Calculated properties

| crystal | case | method | remark | result |
|---|---|---|---|---|
| (110)-oriented GaP surface, otherwise free of adsorbates | reaction PH3(g) + CH3* → PH2* + CH4(g) (exchange with a surface group; the molecule's H atom bonds to the surface group's C atom, and the rest of the molecule stays on the surface) at a surface Ga atom, a neighbouring P bears H, 1.25 nm² cell | r2SCAN+rVV10 | its k-points omit Γ, so the gap may be too wide | calculated band gap of the thin slab before the reaction step (surface states included) 1.90 eV; calculated energy gap of the thin slab including surface states at the reaction's saddle point 2.00 eV; calculated thin-slab E_g including surface states after reaction and desorption of any gaseous byproduct 1.87 eV |
| gaseous WCl3Br | name: bromotrichlorotungsten | G0W0@ωB97X-D3(BJ)//ωB97X-D3(BJ) | not checked against measurements | binding energy of the occupied level numbered 1 from the HOMO, degenerate sets counted once 8.3 eV; binding energy of the occupied level numbered 2 from the HOMO, degenerate sets counted once 11.3 eV; binding energy of the occupied level numbered 3 from the HOMO, degenerate sets counted once 11.6 eV; binding energy of the occupied level numbered 4 from the HOMO, degenerate sets counted once 12.0 eV; binding energy of the occupied level numbered 5 from the HOMO, degenerate sets counted once 12.2 eV; binding energy of the occupied level numbered 6 from the HOMO, degenerate sets counted once 12.7 eV |